the gas-phase ligand exchange GeCl4 + Ga(CH3)3 → GeCl3CH3 + Ga(CH3)2Cl; r2SCAN-D4//ωB97X-D3(BJ) (remark: not checked against measurements); molar reaction enthalpy ΔrH at T = 298 K -102.5 kJ mol⁻¹
transition state of the gas-phase ligand exchange Ir(Me-amd)(CO)2 + SiH2Cl2 → IrCl(CO)2 + SiH2ClN(C(CH3)(NCH3))(CH3), singlet path; Me-amd: N,N'-dimethylacetamidinate; ωB97X-D3(BJ); length of the forming Si–N bond 1.89 Å; MBO(Si···N) for the bond being formed 0.69
4H-silicon carbide in P63mc, P-Ti pair (P_C–Ti_Si), 4H polytype, charge 0, spin 1/2, on the quasi-cubic site of C and the quasi-cubic site of Si, about Cs symmetry, nucleus: Si with 4 C at 1.83 to 1.90 Å, 3.23 Å from the atom with the most spin, mean of 2 alike; HSE06 (remark: not fully relaxed; the isotropic part lacks core polarization); Si-29 contact hyperfine constant -14.6 MHz; anisotropic ²⁹Si hyperfine constant b (A∥ = a + 2b) -1.04 MHz
otherwise Cl-covered Si(001)-2×1, reaction I* + H* → HI(g) (recombinative desorption) at the two atoms of one dimer (Ge-I and Ge-H), 2.36 nm² cell; rev-vdW-DF2//r2SCAN+rVV10 (remark: not checked against measurements); reaction energy ΔE with the products at infinite separation 2.10 eV; reaction energy to the adsorbed products, before desorption 1.30 eV; gaseous product desorption energy 0.79 eV
zirconium carbide (ZrC) in Fm-3m, vacancy-mediated Si diffusion, on C's site, paired with a vacancy of C; r²SCAN (remark: not checked against measurements; activation energies built on it missed their lab check); migration energy for three-dimensional diffusion 2.66 eV; energy of the highest solute–vacancy exchange transition state above the lowest-energy solute–vacancy pair 2.66 eV
a-In–Ga–Zn–O with cation ratio In:Ga:Zn = 3:1:1, Zn atom (neighbours O at 1.92, 1.98, 2.01 and 2.02 Å; nearest metal Zn at 2.85 Å), defect-free, quenched sample 5; r2SCAN ΔSCF (remark: not checked against measurements; a learned potential made the glass); Zn 2p chemical shift in binding energy, referenced to the average of all Zn sites in the defect-free film 0.12 eV
HfSiO4 in I41/amd, Re on Hf's site; r2SCAN with HSE06 band edges; E_ZPL (electron capture, initial charge +1) 4.10 eV; structural relaxation energy after a defect of charge +1 captures an electron 1.65 eV; mean phonon energy ħω for electron capture at q = +1 68 meV; lower bound to the Huang-Rhys S factor for electron capture at a centre in charge state +1 24.4; classical electron capture barrier ΔEb (initial charge +1) 0.91 eV; FWHM at 300 K of the luminescence from electron capture by a centre of charge +1 0.85 eV
wurtzite AlN in P63mc, Y on Al's site next to Zr on Al's site, charge 0, spin 1/2, about Cs symmetry, nucleus: Al with 4 N at 1.87 to 1.93 Å, 3.0 Å from the atom with the most spin; r2SCAN on HSE06 geometries (remark: the isotropic part lacks core polarization); ²⁷Al Fermi contact coupling A_iso 30.5 MHz; ²⁷Al dipolar hyperfine coupling b (A∥ = a_iso + 2b) 1.01 MHz
tetragonal strontium titanate, Co at the Ti position, charge -2, spin 3/2, about Ci symmetry, nucleus: Co with 6 O at 2.05 Å, part of the defect and with the most spin; PBEsol on HSE06 geometries (remark: not checked against measurements; some of the distortion may be the host's own); ⁵⁹Co NQCC 124 MHz
magnesium oxide (MgO), Na-vacancy pair (Na_Mg–V_Mg), charge -1, spin 1, about C2v symmetry, nucleus: Mg with 6 O at 2.04 to 2.15 Å, 2.15 Å from the atom with the most spin, mean of 4 alike; r2SCAN on HSE06 geometries; magnesium-25 quadrupole coupling constant eQV_zz/h 3.53 MHz; net spin within the atom's Voronoi cell -0.006 electrons
silicon nitride (Si3N4) in P63/m, cleavage fracture along a (10-10) sheet of H_i defects, β-Si3N4-type structure, 4.53 H per nm² or 1 per primitive cell of the plane, neutral cell, cut between atomic planes 1.24 Å apart, with Si outermost on both sides; r²SCAN (remark: the guest affects this cut only indirectly); rigid-body separation energy E_sep at a crack opening of 0.25 Å 0.761 J/m2; rigid-body separation energy E_sep at a crack opening of 0.45 Å 1.844 J/m2; rigid-body separation energy E_sep at a crack opening of 0.65 Å 2.949 J/m2; rigid-body separation energy E_sep at a crack opening of 0.9 Å 4.174 J/m2; rigid-body separation energy E_sep at a crack opening of 1.4 Å 5.908 J/m2; rigid-body separation energy E_sep at a crack opening of 2.2 Å 6.869 J/m2
iron on the gallium site near the interface of a-Al2O3 on a-InGaZnO4, 0.4 Å into the amorphous InGaZnO4 from interface 2, at a site bonded to 5 O; HSE06 (remark: one site in one model; this method missed its lab check); isotropic 57Fe hyperfine parameter at the most spin-polarized atom in charge state 0 -19.8 MHz
surface reaction of acac ligands with adsorbed NH3 to adsorbed Hacac and NH2 on Ir(100), Hacac: acetylacetone (enol), acac: acetylacetonate; RPBE//rev-vdW-DF2; Ea relative to separately adsorbed reactants 1.09 eV
rutile titanium dioxide, Os at the Ti position, charge +1, spin 3/2, about D2h symmetry, nucleus: Ti with 6 O at 1.91 to 2.01 Å, 3.6 Å from the atom with the most spin, mean of 4 alike; r2SCAN on HSE06 geometries (remark: hardly checked against measurements for such a metal; in a test radical the isotropic part was over 25% off the all-electron value); ⁴⁷Ti isotropic hyperfine coupling constant -0.33 MHz; A_dip(⁴⁷Ti) (A∥ = A_iso + 2A_dip) -0.20 MHz
Si(100)-(2×1)-H with singly H-terminated dimer atoms, reaction Si-H* + Ni(acac)2 → Si-Ni(acac)* + Hacac (ligand exchange on a hydrogen-ended surface), 1.18 nm² cell; r2SCAN+rVV10 (remark: not checked against measurements; a structure isn't fully relaxed; crowded by its periodic images); surface reaction barrier from the adsorbed reactant, E_act 1.14 eV; saddle-point energy relative to the separated reactants 0.46 eV; ΔE‡_rev (adsorbed products) 0.46 eV
Ta(110) (clean surface), Ru atom (in C5H5Ru; bonded to 5 C, and to 4 Ta of the surface) of the adsorbed product of the step RuCp2 → Ru(C5H5)* + C5H5*, coverage 0.81 per nm²; RPBE ΔSCF on r2SCAN+rVV10 geometries (remark: its lab check passed, but had no case like this; its calibration, in a metal, may not carry over; the product may have lower forms; less sure for a transition metal in a compound); EB(Ru 3d5/2) (EF = 0, calibrated to one experimental line) 279.50 eV